galena (PbS), molybdenum at the lead position (Mo_Pb) | r2SCAN+rVV10 (remark: the spin is unsure) | local magnetic moment on the Mo atom in charge state +1, within its PAW sphere 2.49 μ_B